First-principles data

B2 LaMg (space group Pm-3m, No. 221), +1% isotropic strain within the (110) plane; PBE (remark: without LO-TO splitting); highest optical phonon frequency at Γ: 195 cm^-1
VGe2Sb (space group P3m1), at 6 GPa; r2SCAN+D3(BJ); length of lattice vector a: 3.783 angstrom; unit-cell parameter c: 19.74 angstrom; ρ: 6.476 g/cc; mean distance to the closest neighbouring atom: 2.542 angstrom; shortest bond length from Ge to its first coordination sphere: 2.431 angstrom; longest Ge bond length in the first coordination shell: 2.790 angstrom